Simulation summary

thorium oxide ThO2 (space group P4_2/mnm) / DFT (PBEsol) / formation energy -3.7 eV per atom; vs expt.: ThO2 (Fm-3m): formation enthalpy = -1227.2 kJ/mol, or -4.2397 eV/atom
HgZnSe2 (space group P3m1) / WC / formation energy -0.4 eV per atom